Computed values

| Formula | Symmetry | Case | Theory | Remark | Result |
|---|---|---|---|---|---|
| CsInO₂ | P6₃/mmc, no. 194 | - | DD-r2SCANH with spin-orbit coupling | - | theoretical E_gap 4.62 eV |
| Ga₄AsP₃ with a thickness of 1 µm and a doping concentration of 1 × 10¹⁵ cm⁻³ | - | - | diode avalanche simulation with ionisation coefficients from HSE06-matched PBE bands and PBE phonons | - | breakdown voltage 47.4 V |
| BaUO₄ | P2₁/c, no. 14 | (100)-oriented surface | r2SCAN+rVV10 | may be polar | surface energy 2.36 J m⁻² |
| K₂AgSbCl₆ | P2₁/c, no. 14 | - | HSE06 | - | theoretical E_gap 2.74 eV |
| Cu4AuSc5O10 | R-3m | (10-110) surface | HSE06, with the vacuum from r2SCAN | - | HSE06 ionization potential of the most stable surface 5.14 eV; E_vac − E_C (HSE06) 1.98 eV |
| TlLaO₂ | P3̄m1, no. 164 | (0001)-oriented surface | HSE06, with the vacuum from r2SCAN | - | ionization potential from the HSE06 hybrid functional 5.15 eV; E_vac − E_C (HSE06) 2.36 eV |
| Cs2S2O3·H2O | C2/m | - | r2SCAN+rVV10 | - | theoretical min. direct gap 4.75 eV |
| ThNF | R-3m | - | HSE06 | - | net magnetic moment μ 0.00 μB/atom |
| Rh₂BeSi | Fm3̄m, no. 225 | - | r2SCAN, harmonic | - | minimum optical phonon frequency at q = 0 (r2SCAN, imaginary given as negative) 212 cm⁻¹; ω_max(Γ) (r2SCAN, no LO-TO splitting) 365 cm⁻¹; DFT (r2SCAN) frequency of the lowest-lying period-doubling lattice mode (imaginary taken as negative) 108 cm⁻¹; frequency of the leading phonon instability in r²SCAN (negative, 0 if no mode is unstable) 0 cm⁻¹; phonon cutoff frequency from r2SCAN 467 cm⁻¹; centre of gravity of the r²SCAN vibrational density of states 257 cm⁻¹ |
| CsYbP | P4/nmm | (001) surface | r2SCAN+rVV10 | - | work function Φ 2.18 eV |
| UMoO₆ | R3, no. 146 | - | r²SCAN | - | net magnetic moment μ 0.00 μB/atom |
| BaIr₂ | P6/mmm, no. 191 | (101̄2)-oriented surface | GGA-PBE | - | surface energy 1.00 J m⁻² |